First-principles data

| crystal | system | theory | remark | result |
|---|---|---|---|---|
| As₂Se₃ with an amorphous structure | one He atom, static structure, most stable location in one simulation box, center-to-nearest-atom distance in undisturbed glass: 3.2 Å, shortest contact: He···As 3.24 Å | r²SCAN+rVV10 | a learned potential made the glass | Bader charge of He -0.02 e; largest displacement of an atom of the glass 0.11 Å; strain energy of the glass 0.00 eV |
| one helium atom introduced into the amorphous Ta₃₆Si₁₄N₅₀ structure | in one cell, at the most stable site, with nearby atoms N 2.28, N 2.34, N 2.46, Ta 2.74, Ta 3.01, Ta 3.28, Ta 3.39 Å away | r²SCAN | a learned potential made the glass | Bader charge of He -0.05 e; rough partial volume of He 2.8 Å³; largest displacement of a host atom (one of N) 0.13 Å |
| GeSe with an amorphous structure | one He atom, saddle-point configuration at one amorphous cell's bottleneck, nearest atom 2.15 Å from the bottleneck center in the gas-free matrix, minimum penetrant–matrix distance He–Se 2.60 Å | r²SCAN+rVV10 | a learned potential made the glass | Bader charge of He -0.04 e; largest displacement of an atom of the glass 0.48 Å; strain energy of the glass 0.20 eV |